Computed values

When a P4S3I2(121) slab (#62) is calculated with r2SCAN+rVV10, the E_surf is 0.17 J/m2.
We ran r²SCAN on a BeCdGe2As4(210) slab (#7) and found that its E_surf is 0.59 J/m2.
When a LiCa7Mg16F48(010) slab (#1) is calculated with r²SCAN (remark: may be polar), the E_surf is 0.70 J/m2.
When the (001) surface of Lu2Ir3Al9 (Cmcm) is calculated with r²SCAN, the E_surf is 1.90 J/m2.
We ran r²SCAN on a ThZrO4(111) slab (#227) and found that its E_surf is 0.85 J/m2.
We ran r²SCAN on a Ta2CN(001) slab (#141) and found that its E_surf is 1.52 J/m2.
When an Y2RuIr3(11-23) slab (#166) is calculated with r²SCAN, the E_surf is 2.09 J/m2.
When a RbAlAs2S5(01-1) slab (#1) is calculated with r²SCAN (remark: perhaps lowered by a distortion), the E_surf is 0.42 J/m2.
We ran r²SCAN on a KIrPtSiAs(001) slab (#44) and found that its E_surf is 0.35 J/m2.
We ran r²SCAN on an AcNiC2(100) slab (#9) (ISPIN = 1) and found that its E_surf is 0.78 J/m2.
We ran r²SCAN on a Ta2WCo3Ga2As(311) slab (#21) (ISPIN = 1) (remark: may be polar) and found that its E_surf is 2.48 J/m2.
When a Ca2Ta3N6(0001) slab (#193) is calculated with r²SCAN, the E_surf is 1.81 J/m2.
When the (013) surface of Mg5Sb4O15 (P1) is calculated with r²SCAN (remark: may be polar), the E_surf is 1.65 J/m2.
We ran r²SCAN on a Ca5Pt3(101) slab (#140) and found that its E_surf is 0.75 J/m2.
When a KTl2In3Te2Se4(101) slab (#140) is calculated with r2SCAN+rVV10, the E_surf is 0.40 J/m2.
When the (10-11) surface of Ta36SnSi17C18 (P-6m2) is calculated with GGA-PBEsol, the E_surf is 2.49 J/m2.
When a Fe2Co(0001) slab (#164) is calculated with r²SCAN, the E_surf is 2.91 J/m2.
We ran r²SCAN on a double perovskite Ca3TeO6(11-1) slab and found that its E_surf is 1.33 J/m2.
When a Ti4Ge2C3(0001) slab (#166) is calculated with r²SCAN, the E_surf is 1.55 J/m2.
We ran r²SCAN on a LaNiSb(10-13) slab (#194) (ISPIN = 1) and found that its E_surf is 0.99 J/m2.
We ran r²SCAN on a Ca23HgSb8(BO3)8(10-11) slab (#143) and found that its E_surf is 0.94 J/m2.
We ran r²SCAN on a BaSi2O5(010) slab (#14) and found that its E_surf is 0.38 J/m2.
We ran r²SCAN on a LuNi3B2(010) slab (#65) (ISPIN = 1) and found that its E_surf is 2.44 J/m2.
When a HfVSi2(110) slab (#55) is calculated with r²SCAN, the E_surf is 1.90 J/m2.